formula; symmetry; theory; density of states within about 0.4 eV of the Fermi energy [states/eV per atom]
trigonal SnMo3S4Se4; P3m1; HSEsol; 0.100